DFT results

| formula | symmetry | functional | result |
|---|---|---|---|
| Ba2CdAs2 | Cmc21 | HSE06+D3 | calculated band gap 1.2 eV |
| Zn3MnS4 | I-42m | DFT-r2SCAN | shear modulus 30 GPa; Young's modulus 78 GPa |